Computed values

## Sn2Se3 (P-3m1), sheet, 1 layer
MS0 results
DOS near EF (about ±0.2 eV): 0.305 states/eV per atom

## Ru₂Rh₂NiAl₅(110) slab (P4mm), 8.4 Å thin film
GAM results
DOS near EF (about ±0.2 eV): 0.518 states/eV per atom

## Pd₂Au₂Ag₃ (C2/m)
PBEsol results
DOS near EF (about ±0.2 eV): 0.311 states/eV per atom
Voigt–Reuss–Hill shear modulus: 45.25 GPa
Young's modulus (Voigt–Reuss–Hill average): 123.9 GPa
Poisson's ratio (Hill): 0.369
polycrystalline longitudinal elastic wave velocity vl: 3.980 km s⁻¹
vt (polycrystal): 1.814 km s⁻¹

## Au₅Cu, (010) thin film, thickness ≈ 8 Å, indexed as {11-20} in the underlying hexagonal cell, Pd substituted for the outermost Au
optPBE-vdW results
DOS near EF (about ±0.2 eV): 0.417 states/eV per atom

## Zr₄GeC₂As(11-20) slab (P-6m2), 6.7 Å thin film
HSE03 results
DOS near EF (about ±0.2 eV): 0.476 states/eV per atom

## CaPdBi, (110) thin film, roughly 7 angstroms thick
HSE06 results
remark: doubtful
DOS near EF (about ±0.2 eV): 0.609 states/eV per atom

## ZrTaRu(100) slab (I4mm), 11.1 Å thin film
r²SCAN results
DOS near EF (about ±0.2 eV): 0.665 states/eV per atom

## SrMgZn, (001) thin film, ~8 Å thick, indexed on the ordered crystal's axes, outermost Sr replaced by Ba
LDA+U results
DOS near EF (about ±0.2 eV): 0.820 states/eV per atom

## TiTaZnC (R3m), (11-20) surface, 6.1 Å film
HISS+SOC results
DOS near EF (about ±0.2 eV): 0.482 states/eV per atom

## NaRuPb2O6 (P21/c), (001) surface, 8.1 Å film
r²SCAN results
remark: doubtful: the cells may differ in a second way, such as a distortion that only some of them made, so their differences needn't come from the stated change
DOS near EF (about ±0.2 eV): 0.114 states/eV per atom
spin polarization near the Fermi level: -40.70 %
maximum site-projected spin moment: 0.718 Bohr magnetons

## NbWB(100) slab (Cmcm), 8.1 Å thin film
r²SCAN results
DOS near EF (about ±0.2 eV): 0.700 states/eV per atom

## LaRhGe(100) slab (I4₁md), 8.7 Å thin film
HSE06 results
DOS near EF (about ±0.2 eV): 0.518 states/eV per atom